## diamond cubic silicon, Au–F complex (Au_Si–F_i), charge -1, spin 1/2, about Cs symmetry, nucleus: Si with 4 Si at 2.36 Å, 3.8 Å from the atom with the most spin, mean of 2 alike
r²SCAN on HSE06 geometries results
remark: sensitive to the k-mesh
Voronoi atomic spin population ρ: 0.019 electrons

## 4H-silicon carbide, B–H complex (B_C–H_i), 4H polytype, charge -1, spin 1/2, on the quasi-cubic site of C, about Cs symmetry, nucleus: Si with 1 H at 1.68 Å, 3 C at 1.87 to 1.90 Å and 1 B at 1.98 Å, 1.68 Å from the atom with the most spin
r²SCAN on HSE06 geometries results
remark: this charge is never the stable one
Voronoi atomic spin population ρ: 0.051 electrons

## monoclinic HfO2 (P21/c), interstitial Ru, charge -1, spin 1/2, about C1 symmetry, nucleus: Ru with 4 O at 2.04 to 2.28 Å and 5 Hf at 2.59 to 2.76 Å, part of the defect and with the most spin
DFT-HSE06 results
remark: this charge is never the stable one
Voronoi atomic spin population ρ: 0.847 electrons
Ns↑ − Ns↓ in the atom's PAW sphere: 0.018 electrons
p-projected spin magnetization within the atom's PAW sphere: 0.004 electrons
Nd↑ − Nd↓ in the atom's PAW sphere: 0.732 electrons